{"compound": "YPdGe", "space_group": "Pnma", "system": "(101) surface", "method": "learned potential, on a structure that it relaxed and DFT didn't", "MLIP adsorption energy of H (MLIP-relaxed structure, no DFT relaxation) [eV]": -0.46, "MLIP adsorption energy of O (MLIP-relaxed structure, no DFT relaxation) [eV]": -1.43, "MLIP adsorption energy of OH at the MLIP-relaxed geometry, without DFT relaxation [eV]": -1.69}